First-principles data

trigonal TiSn2Pt2Se10 (#156) | rVV10 | calculated E_gap (HOMO-LUMO): 0.000 eV
hexagonal InAl2P2As (#186), Si atom occupying an As lattice site, on 1 of 8 sublattice sites | HSE06 hybrid DFT | calculated E_gap (HOMO-LUMO): 0.000 eV
SrZnSb2 (I4/mmm), neutral Zn-on-Sb antisite (8-fold site), 40-atom cell | TM | calculated E_gap (HOMO-LUMO): 0.000 eV
Ga5N2As2Sb (R3m), Si substituting for As (site 1 of 2), 1 in 8 | MS1 (remark: doubtful: the moment doesn't fit the electron count, so bands are partly filled on this k-mesh) | calculated E_gap (HOMO-LUMO): 0.000 eV